Calculated properties

Crystal	Case	Method	Remark	Lower limit of the ALD temperature window (scanned from 50 to 400 °C) [°C]
thermal atomic layer deposition of Rh on Rh(100) using (MeCp)Rh(chd) followed by H₂	doses: 10 Pa for 2 s then 100 Pa for 10 s, with 5 s purges, chd: 1,3-cyclohexadiene	a mean-field microkinetic model on rev-vdW-DF2 (worse than guessing on published processes)	this model missed its lab check; the model has no sink for the precursor's carbon, so any that stays limits growth; rests on which adsorbates are assumed to crowd each other; the precursor may go on decomposing, so the real window may end far lower; the film may be impure	225
thermal ALD of Ir on Ir(211) from Ir(cod)Cp, then H2	doses: 10 Pa for 2 s then 100 Pa for 10 s, with 5 s purges, cod: 1,5-cyclooctadiene	a mean-field microkinetic model on optB88-vdW//rev-vdW-DF2 (worse than guessing on published processes)	this model missed its lab check; every site acts as a step edge in the model; the precursor already loosens a ligand as it lands; the model has no sink for the precursor's carbon, so any that stays limits growth; near this end, the cycles swing, perhaps falsely, and their mean is taken	350